First-principles data

Task: estimate the r²SCAN result for Y$_2$CoCH$_2$ in No. 71.
Answer: ρ$_{calc}$ 5.18 g/cm3, energy above the convex hull of competing phases -36 meV atom⁻¹, E$_{coh}$ per atom 4.83 eV per atom and density of states at the Fermi level 0.16 per eV per atom